At the HSE06 ΔSCF on r2SCAN geometries level, sulfur on the arsenic site in CuAu-I ordered InGaAs2 [#115] (In and Ga in alternate (001) planes (the real alloy is mostly random), charge +1, atom: Ga with 3 As at 2.46 Å and 1 S at 2.52 Å, 2.5 Å from the defect) (remark: such values missed their lab check, which had only other elements; one k-point can split like atoms by about 0.3 eV) shows an E_B(Ga 2p) − E_B(Ga 2p, perfect crystal) of 0.59 eV.
At the HSE06 on r2SCAN geometries level, a Ga atom (bonded to 4 O; 3.06 Å from the defect) (the lower in coupling of 2 such) at interstitial H (charge +1; as a hydroxyl; nearest metals Zn at 2.3 Å, Ga at 2.4 Å, Zn at 2.6 Å, Zn at 2.8 Å and Ga at 3.1 Å) in amorphous Ga-Zn-O with Ga:Zn = 2:1 (remark: such values missed their lab check; a learned potential made the glass) shows a gallium-71 quadrupolar coupling C_Q of 8.4 MHz.
At the DFT-LDA level, non-polar orthorhombic HfO2 (space group Pbcn) co-doped with 12.5 cat.% In and 12.5 cat.% Nb (0 GPa, Hf24In4Nb4O64 quasirandom supercell, single configuration) (remark: not checked against measurements) shows a relative energy (polar Pca2_1 phase = 0) of 82.3 meV per formula unit.
At the HSE level, fluorine substituting for oxygen in amorphous indium gallium oxide with In:Ga = 3:1 (for E_F at the conduction band minimum and ½F2 and ½O2 reservoirs, at the oxygen site formerly bound to gallium at 1.93 and 1.93 Å and indium at 2.13 Å) (remark: a learned potential made the glass; not checked against measurements; one site in one model; in a larger cell the conduction band may take its electrons) shows a formation energy in charge state -1 of 2.45 eV.
According to LC-ωPBE-D3(BJ)/SMD//B3LYP-D4 with no outer waters, the aqueous conversion of [Zn(C2H2N3)(H2O)5]⁺ (octahedral, singlet, ligand bound by 1 ring N) to [Zn(C2H3N3)(OH)(H2O)2]⁺ (tetrahedral, singlet, ligand bound by 1 ring N, protonated at ring N) (balanced by liquid water; ligand, in any protonation state: 1,2,4-triazole) (remark: not checked against measurements) has a ΔG⦵ at 25 °C of -13.1 kJ mol⁻¹.
At the r2SCAN+rVV10 level, HfCp(NMe2)3 adsorbed on β-Si3N4(0001) with 6.0 NH2 and 6.0 NH per nm² (coverage 0.67 per nm², intact) (remark: not checked against measurements) shows an adsorption energy E_ads (negative = exothermic) of -0.80 eV.
At the LAK on r2SCAN geometries level, a Zn atom (bonded to 4 O; 3.73 Å from the defect) at an O vacancy holding one H (charge -1; as H on metal; the missing O was bonded to 4 Zn; nearest metals Zn at 1.8 Å, Zn at 1.9 Å, Zn at 2.1 Å, Zn at 2.7 Å and Zn at 3.1 Å) in amorphous In-Zn-O with In:Zn = 1:5 (remark: such values missed their lab check; a learned potential made the glass; it may ionize in a larger cell; metals trap two of the electrons, and in HSE06 such forms are almost never as stable as charge +1) shows a ⁶⁷Zn quadrupole coupling C_Q (eQV_zz/h) of 12.5 MHz.
According to optB88-vdW//rev-vdW-DF2, Me-amd* + NH3* → HMe-amd* + NH2* on the Ru(10-11) surface (HMe-amd: N,N'-dimethylacetamidine, Me-amd: N,N'-dimethylacetamidinate) (remark: not checked against measurements) has a ΔE_r (each adsorbed species calculated separately) of 0.02 eV.
At the r²SCAN level, sulfur on the aluminum site in B2 RuAl [#221] (remark: not checked against measurements) shows a defect relaxation volume of -2.2 Å3, a biaxial strain coefficient of the formation energy, (001) plane, tensile strain positive of 33 meV/% and a strain coefficient of the formation energy for uniaxial stress along [100], tension positive of 11 meV/%.
At the r2SCAN+rVV10 level, an isolated Ru adatom on Cu(100) under 1.5% biaxial compressive strain shows an energy change on exchange with a surface atom of -0.721 eV.
According to r2SCAN with HSE06 band edges, an interstitial tantalum atom in zinc-blende AlAs (optimal growth conditions for doping, Ta at -0.38 eV on a chemical-potential scale where the pure element is 0) (remark: a lower state may be missing; an unsure finite-size correction; not checked against measurements) has a formation energy at the VBM for charge state +4 of 2.44 eV and a formation energy at the VBM for charge state +3 of 1.95 eV.
According to r²SCAN, copper diffusion via vacancies in cobalt silicide (CoSi2) [#225] (substituting for Si, as a complex with a vacant Si site) (remark: this method missed its lab check; a structure wasn't relaxed in its final electronic state) has an E_a for diffusion at constant c_v of 1.31 eV.
According to r²SCAN, an O atom (bonded to 1 In, 1 Ga and 1 Zn; 2.83 Å from the defect) (the higher in shift of 2 such) at an O vacancy holding two H (charge 0; as two H on metals; the missing O was bonded to 3 In and 1 Ga; nearest metals Ga at 1.9 Å, In at 2.3 Å, In at 2.4 Å, In at 2.8 Å and In at 3.6 Å) in amorphous InGaZnO4 of low density (5.53 g/cm³) (remark: not checked against measurements; a learned potential made the glass; includes a lasting rearrangement of the glass; with the core hole its sign may differ) has a ΔE_B(O 1s, initial state) with respect to the pristine-film O average of 0.18 eV and an initial-state oxygen 1s core-electron binding energy minus that of the same atom without the defect of -0.01 eV.
At the harmonic transition-state theory on rev-vdW-DF2 level, the formation of CO* and H* from adsorbed HCO on (010)-oriented ScSi with Sc/Si surface termination (Miller indices for c < a < b) (remark: this method missed its lab check on barriers; the program warned about an electronic state) shows a log10 of the rate constant of the forward reaction in s⁻¹ at 200 °C of 7.5, a log10 of the rate constant of the forward reaction in s⁻¹ at 300 °C of 8.6, a log10 of the rate constant of the forward reaction in s⁻¹ at 400 °C of 9.4 and a lg(k_rev/s⁻¹) at 300 °C, site-normalised, unit coverages of 7.6.
At the ωB97M-V/SMD//B3LYP-D4 level, the third transition state in the aqueous cleavage of the Si-Ge bond of Si(OSiH3)3-GeH3 (a cluster model of SiGe under its native oxide) by F⁻ (3 further explicit waters, etchant at 1 mol/L, associative path; at this point: Si-O forms) shows a q_IAO(central Si) of 1.95 e, a q_IAO(leaving Ge) of -0.39 e and a WBI(Si–O, forming) of 0.18.
At the HSE06 on r2SCAN geometries level, an In atom (bonded to 6 O at 2.08 to 2.50 Å) in amorphous In-Ga-O with In:Ga = 2:1 (defect-free quenched configuration #2) (remark: such values missed their lab check, which had only other elements; a learned potential made the glass) shows a ¹¹⁵In quadrupole coupling C_Q (eQV_zz/h) of 248 MHz.
At the optB88-vdW//rev-vdW-DF2 level, H transfer to the surface, AlH3(N(CH3)3)* → AlH2(N(CH3)3)* + H*, on Al/Rh-terminated RhAl(110) (remark: the same calculation in rev-vdW-DF2 missed its lab check; it probably has a faster way to split) shows a forward activation barrier from the adsorbed reactant of 0.08 eV and an apparent activation barrier, referenced to the gas-phase reactant of -2.95 eV.
At the HSE level, a Si dangling bond (backed by three Si, a centre of the Pb family) with added F near the interface of SiO2 on (001) silicon (model 3) (0.9 Å on the silicon side of interface no. 1) (remark: one site in one model; the site was built around H, so may be tight; a lower structure may be missing; not checked against measurements) shows a passivation reaction energy ΔE_r (products minus reactants, F2 molecules as the atom reservoir, E_F at mid-gap of Si) of -4.84 eV and a passivation reaction energy ΔE_r (products minus reactants, HF source, 1/2 H2 by-product, E_F at mid-gap of Si) of -1.93 eV.
According to r2SCAN with HSE06 band edges, W on B's site in BN [F-43m] (remark: an unsure finite-size correction) has a zero-phonon energy for electron capture at a centre of charge +2 of 4.40 eV, a relaxation energy for electron capture in charge state +2 of 0.53 eV, a mean phonon energy E_ph for capture of an electron by the +2 charge state of 126 meV, a lower bound to the Huang-Rhys S factor for electron capture at a centre in charge state +2 of 4.2, a classical barrier for nonradiative electron capture in the +2 charge state of 7.10 eV and a 300 K emission peak width (FWHM) for capture of a CBM electron by the +2 charge state of 0.61 eV.
At the HISS level, chlorine substituting for oxygen in amorphous indium zinc oxide with In:Zn = 1:2 (Fermi energy set to the CBM, with respect to ½Cl2 and ½O2) (remark: a learned potential made the glass; not checked against measurements) shows a σ of the defect formation energy E^f over all sampled sites for q = +1 of 0.42 eV.
At the r2SCAN-D4/SMD//B3LYP-D4 level, the H3PO4-assisted Si(NH2)2F-N(SiH3)2 + H2O reaction (aqueous Si–N cleavage, silicon nitride cluster model) (3 added explicit waters, c(etchant) = 1 mol/L, along the associative path) (remark: this method missed its lab check; ωB97M-V's Si-N barriers are far below those from measured etch rates) shows an effective activation Gibbs energy at 25 °C (maximum rise above the lowest preceding minimum, reactants included) of 24.7 kJ mol⁻¹ and a lg(k/s⁻¹) per bond from Eyring theory at 25 °C and c(etchant) = 1 mol/L of 8.5.
At the B2GP-PLYP-D3(BJ)//ωB97X-D3(BJ) level, the gas-phase ion-pair formation e⁻ + ZrF4(PMe3) → ZrF4⁻ + PMe3⁺ + e⁻ (remark: not checked against measurements) shows a thermodynamic threshold (T = 0 K) of 8.09 eV.
According to harmonic transition-state theory on rev-vdW-DF2, the elementary step CH3C(CH3)N* → CH3C(CH2)N* + H* at the Co/Si-terminated (100) surface of CoSi (remark: this method missed its lab check on barriers) has a log10 of the rate constant of the forward reaction in s⁻¹ at 200 °C of 2.7, a log10 of the rate constant of the forward reaction in s⁻¹ at 300 °C of 4.3, a log10 of the rate constant of the forward reaction in s⁻¹ at 400 °C of 5.5 and a lg(k_rev/s⁻¹) at 300 °C, site-normalised, unit coverages of 9.3.
According to r2SCAN+rVV10, structurally rearranged fluorine-bearing amorphous SiO2 that has adsorbed 4.1 HF molecules per square nanometer (1.45 nm² surface cell) (remark: a rebuilt layer, which a real surface needn't reach; one patch of a glass that a learned potential made) has a q_H from Bader charge analysis, averaged over added H with 1 O in the first coordination shell of 0.64 e and a d_H-O (avg.), added H bound to 1 O of 0.975 Å.
According to PBE0-D3(BJ)//ωB97X-D3(BJ), fragmentation of a free WCl molecule into atomic tungsten and the Cl⁻ anion upon electron capture (remark: not checked against measurements; a ground state's spin is unsure) has a thermodynamic threshold (T = 0 K) of 0.66 eV.
According to HSE06+rVV10 on r2SCAN+rVV10 geometries, single Co adatom on a free-standing pristine hexagonal SiO2 bilayer (adsorption minimum, periodically repeated 84-atom sheet) has an E_HOMO − E_vac (atom side) of -5.15 eV and an energy of the lowest unoccupied state referenced to the atom-side vacuum level of -3.21 eV.
At the ωB97M-V/SMD//B3LYP-D4 with 12 explicit outer waters plus a DLPNO-CCSD(T) correction found without them level, [Ru(H2O)6]²⁺ + C2H3O2⁻ = [Ru(C2H3O2)(H2O)5]⁺ + H2O (aqueous) (ligand, in any protonation state: acetate) (remark: the same calculation in ωB97M-V/SMD missed its lab check; the method's mean absolute error on like measurements is 2.3 log units; a structure keeps a stray imaginary mode) shows a decadic logarithm of the complexation constant at 25 °C of 3.3.
According to r2SCAN+rVV10, a free-standing (011) film of 8 cation layers cut from polar orthorhombic (Pca21) ZrO2 (polar axis c, with 1 × (Cl⁻ added on the positive face and H⁺ added on the negative face) per 38 Å² cell) (remark: not checked against measurements) has a percentage change from bulk in the separation of cation layers 1 and 2 (labelled from the positively polarised face) of -21.7 %, a percentage change from bulk in the separation of cation layers 2 and 3 (labelled from the positively polarised face) of 10.5 %, a percentage change from bulk in the separation of cation layers 3 and 4 (labelled from the positively polarised face) of -3.3 %, a percentage change from bulk in the separation of cation layers 4 and 5 (labelled from the positively polarised face) of 2.6 %, a percentage change from bulk in the separation of cation layers 5 and 6 (labelled from the positively polarised face) of -2.4 % and a percentage change from bulk in the separation of cation layers 6 and 7 (labelled from the positively polarised face) of 4.9 %.
At the r²SCAN level, an interstitial potassium atom in CuAu-ordered GaAlAs2 (ordered alloy) (remark: this charge state isn't settled) shows a Bader charge on K for defect charge state q = -1 of 0.72 e.
At the r²SCAN level, an interstitial tantalum atom in alpha-Al2O3 [#167] (charge state +3) (remark: such values missed their lab check) shows an O 1s ΔBE (initial state, defective minus perfect crystal, 3-atom average at 1.7 Å from the defect center) of 1.86 eV, an O 1s ΔBE (initial state, defective minus perfect crystal, 3-atom average at 2.5 Å from the defect center) of 1.39 eV and an O 1s ΔBE (initial state, defective minus perfect crystal, 3-atom average at 2.9 Å from the defect center) of 1.92 eV.
According to harmonic transition-state theory on optB88-vdW//rev-vdW-DF2, loss of one F atom from adsorbed SiH2F to the surface, forming SiH2* and F*, on Si-terminated NbSi2(10-12) (remark: the same calculation in rev-vdW-DF2 missed its lab check on barriers; the surface itself rearranges) has a log10 of the rate constant of the forward reaction in s⁻¹ at 200 °C of 9.2, a log10 of the rate constant of the forward reaction in s⁻¹ at 300 °C of 9.8, a log10 of the rate constant of the forward reaction in s⁻¹ at 400 °C of 10.2 and a lg(k_rev/s⁻¹) at 300 °C, site-normalised, unit coverages of 9.7.
According to r2SCAN+rVV10 on rescaled PBEsol geometries, the step edge parallel to [011] between (100) terraces of Al [#225] (unreconstructed, monatomic step, from vicinal (5 -1 1), terrace width 7.1 Å) (remark: this method missed its lab check) has a formation energy per step-edge period of 128 meV and a step formation energy β per unit length of 45.4 meV/Å.